DFT results

SrAlF5 (space group C2/c) was studied in HSE06, where its computed E<sub>gap</sub> equals 9.30 eV.